When Al₃B₃N₅P (#8) is calculated with r2SCAN+D3(BJ), the electron band mass is 0.76 m0.